First-principles data

compound  method  remark  result
film of Nb0.7Ta0.3O2.14N0.24 on 4H-SiC  dielectric-dependent PBE0  a learned potential made the glass  theoretical insulator gap 4.449 eV
TaAl3 on Ge(001)  r2SCAN  -  interface energy 1.16 J/m²
Fm-3m KI(100) on Fd-3m C(100)  r²SCAN+rVV10  -  work of separation 0.36 J/m²; shortest distance across 3.32 Å; interface dipole -0.62 eV
Pt (111)/Ga-terminated 211 MAX-structured Ti2GaC (0001) interface  r²SCAN+rVV10  -  spacing 2.09 Å
1L-WSe2 on a NbC (100) electrode  r²SCAN+rVV10 with HSE06 band edges  this method failed a lab check: a barrier's change between two contacts, against spectra  electron barrier 0.361 eV; hole barrier 1.389 eV
P-6m2 NbN (10-10) on P4/nmm HfSiS (001)  r²SCAN+rVV10  -  work of separation 0.43 J/m²; shortest distance across 3.06 Å; contact potential 0.82 eV
β-AlIn0.25Ga0.75O3/β-Al1.25In0.5Ga0.25O3 on β-Ga2O3(−201)  a dielectric-dependent hybrid + spin-orbit coupling  this method failed a lab check: barrier for holes  hole barrier from the first layer into the second -0.176 eV
MgSTe (37.5% Te)/Hg0.375Cd0.625S0.9375Se0.0625 interface, (001) orientation, at the in-plane lattice constant of InP  HSE06 + spin-orbit coupling  -  electron barrier from the first layer into the second -1.849 eV; hole barrier from the first layer into the second 0.447 eV; theoretical first layer's gap 2.732 eV; theoretical second layer's gap 1.330 eV